DFT results

Al6AuLa2Pt (space group Cm) by DFT-PBE → mean atomic volume 20.8 Å^3/atom
Ir11Ni (space group P-6m2), -1.2% uniaxial strain along [1-100] by DFT (LDA) → electronic density of states near the Fermi level (within about 0.4 eV) 1.285 states/eV per atom
ordered W0.5Mo0.5Se1.5Te0.5, sheet by r2SCAN+SOC (remark: doubtful) → E_vac − E_CBM 4.13 eV
BN2V (space group P-6m2) by DFT (r2SCAN) (remark: not the ground state) → density of states at the Fermi level 0.319 states/eV per atom, Fermi velocity averaged over the Fermi surface 2.769 10⁵ m/s, spin polarization around the Fermi energy 71.24 %, maximum site-projected spin moment 1.073 μ_B
As3CsHgO6 (space group R3) by DFT (r2SCAN) → calculated electronic band gap 2.02 eV
InSSbTe2, sheet by DFT-PBEsol → unit-cell parameter a 4.125 angstrom, mean NN distance 2.825 angstrom, distance between the outermost atomic planes 6.753 angstrom
NaSi (space group C2/c), +2.4% biaxial strain in the (001) plane by DFT-PBEsol (remark: doubtful) → direction-averaged hole mass mh (harmonic mean) 0.802 m0
B2 MgPd by revPBE (remark: doubtful) → Fermi velocity averaged over the Fermi surface 6.392 10⁵ m/s
HfSTe3W (space group P3m1) by DFT (LDA) (remark: doubtful: it includes the strain energy of another functional's geometry) → ΔHf -0.43 eV per atom
zinc monoxide by DFT-PBEsol → arithmetic mean of the Voigt and Reuss shear moduli 40.72 GPa, VRH Young's modulus 111.8 GPa, elastic constant C11 204.7 GPa, elastic constant C12 124.4 GPa, elastic constant C13 110.3 GPa; vs observed: shear modulus = 46 GPa (wurtzite, single crystal, average computed from measured stiffnesses), Young's modulus = 120 GPa (303 K), C11 = 209.7 GPa (single crystal), C12 = 119.7 GPa (wurtzite), C13 = 104 GPa (zincite, single crystal, 298 K)
L11 CuNi, +1% biaxial strain in the (0001) plane by EAM (force field) → mean atomic volume 11.6 Å^3/atom
ordered BaCl0.4Br1.6 (space group P4/n) by r2SCAN+rVV10 → ΔHf -2.81 eV per atom